BaNb2O6 (C2/m) by optB88-vdW (remark: doubtful) -> direction-averaged hole mass mh (harmonic mean) 1.377 m_e
NaPbIrH6 (P3m1) by LDA -> direction-averaged hole mass mh (harmonic mean) 0.624 m_e
RbInS2 (I-4m2) by LMBJ (remark: doubtful) -> direction-averaged hole mass mh (harmonic mean) 1.686 m_e
ZnHfN2 (I41/amd) by MS0 -> direction-averaged hole mass mh (harmonic mean) 0.557 m_e, energy relative to the P3m1 phase 69.03 meV/atom
NaBeP (P-6m2) by TASK -> direction-averaged hole mass mh (harmonic mean) 0.425 m_e
KLaBaF6 (P3) by PBEsol (remark: doubtful) -> direction-averaged hole mass mh (harmonic mean) 2.100 m_e
FrRbAg2Te2 (P-3m1) by r2SCAN -> direction-averaged hole mass mh (harmonic mean) 0.180 m_e
LiInO2 (R-3m) by PBEsol (remark: doubtful) -> direction-averaged hole mass mh (harmonic mean) 1.110 m_e
Ga3Al3P4Sb2 (Pmm2) by AM05 -> direction-averaged hole mass mh (harmonic mean) 0.272 m_e
B4N2PAs (Pmm2) by r2SCAN (remark: doubtful: the gap is so narrow that the bands may be inverted) -> direction-averaged hole mass mh (harmonic mean) 0.267 m_e
Na5H4F (C2/m) by PBEsol -> direction-averaged hole mass mh (harmonic mean) 1.607 m_e
Ag2ZrSeTe2 (Cmc21) by HSE06 (remark: doubtful) -> direction-averaged hole mass mh (harmonic mean) 0.273 m_e